Formula	Symmetry	Case	Theory	Result
Be1 Cd1 Se2	I4̄2d, No. 122	temperature: 600, bands: hse06, carriers: electrons, doping: 19	strained cells' stresses (r2SCAN+rVV10)	longitudinal modulus C_L as entered in AMSET 105 GPa
Cu4 Ge4 Ho3	Immm, No. 71	-	r²SCAN	mass density 9.13 g/cm3; formation energy with respect to competing phases -30 meV/atom; N(E_F) 0.19 per eV per atom